The Cr_{Mo} defect in gamma-MoC (1 in 18) was studied in r²SCAN, where its cell parameter a equals 2.901 angstrom, its c equals 2.807 angstrom, its avg. dopant–NN distance (6 neighbors) equals 2.147 angstrom and its ΔV/V (per-atom volumes) equals -0.994 %.

Pd substituting for Pt (6-fold site) in La3Pt4Ga4 (C2/m) (1 in 12) was studied in r²SCAN, where its cell parameter a equals 8.496 angstrom, its lattice constant b equals 14.43 angstrom, its c equals 4.234 angstrom, its avg. dopant–NN distance (6 neighbors) equals 2.668 angstrom and its ΔV/V (per-atom volumes) equals 0.018 %.

TaSe2 (P-6m2, no. 187) was studied in rVV10, where its DOS within ~0.4 eV of EF equals 0.692 states/eV per atom.

The Va_{Ge}× defect (site 3 of 3) in HfMn6Ge6 (P6/mmm, no. 191) (39-atom cell, from the pure elements) was studied in r²SCAN, where its defect formation energy equals 2.18 eV.

La3GaAl4O12 (Cm, no. 8) was studied in r²SCAN, where its CBM effective mass equals 0.53 m_e.

Within PBEsol, the Cu_{Pd} defect in PdAgZn2 (Fm-3m, no. 225) (1 in 8) is found to have a DOS within ~0.4 eV of EF of 0.291 states/eV per atom.

The Si_{Mo}× defect in Mo2Si3C5 (Cm, no. 8) (30-atom cell) was studied in PBEsol, where its DOS within ~0.4 eV of EF equals 0.315 states/eV per atom.

Within PBEsol+DMFT, NiTeO4 (110) (Imma, no. 74) (6.4 Å film) (remark: not the ground state) is found to have a largest persistent d-electron local moment in the paramagnet of 1.011 Bohr magnetons and a largest instantaneous d-shell moment m_inst of 1.372 Bohr magnetons.

Within r²SCAN, the Va_{K}× defect (site 2 of 2) in K2S2O5 (P21/m, no. 11) (36-atom cell, from the pure elements) is found to have a defect formation energy of 4.47 eV.

Cs2K2OsO4 (C2/m) was studied in AM05 (remark: doubtful: the gap is so narrow that the bands may be inverted), where its CBM effective mass equals 1.89 m_e.

HgAl2SnO6 (R-3, no. 148) was studied in TPSS (remark: doubtful: it includes the strain energy of another functional's geometry), where its E_f equals -2.03 eV atom⁻¹.

TaNb3Pt8 (Immm, no. 71) was studied in PBEsol, where its DOS within ~0.4 eV of EF equals 0.458 states/eV per atom, its G_VRH equals 70.05 GPa, its Young's modulus (Voigt–Reuss–Hill average) equals 193.2 GPa, its highest phonon frequency at q = 0 for the cell used in the calculation equals 204.2 cm^-1, its polycrystalline Poisson's ratio ν (Hill average) equals 0.379 and its isotropic aggregate VP equals 4.530 km/s.

Within BEEF-vdW, the Rh_{Zr} defect in K2NiF4-type Ba2ZrO4 (1 in 5) is found to have a net spin magnetic moment per cell of 1 Bohr magnetons and a maximum spin magnetic moment on a single atom of 0.564 Bohr magnetons.

Within MACE-MPA-0 (machine-learned potential), Na2TlNbO4 (I-42m, no. 121) (remark: doubtful: it relaxed to a cell whose proportions differ from the given one's by over 8%; without LO-TO splitting) is found to have a highest Γ-point phonon frequency of 748 cm^-1.

The Cu_{Mn} defect (5-fold site) in Mn3N2 (P4/mmm, no. 123) (1 in 24) was studied in r²SCAN, where its DOS within ~0.4 eV of EF equals 0.296 states/eV per atom, its spin polarization ratio near the Fermi energy equals 3.99 %, its net spin magnetic moment per cell equals 4.68 Bohr magnetons and its maximum spin magnetic moment on a single atom equals 3.549 Bohr magnetons.

Within PET-OMat-S (machine-learned potential), the Va_{S}× defect in Zn5S2SeTe2 (I-4m2, no. 119) (30-atom cell, from the pure elements) is found to have a defect formation energy of 3.08 eV.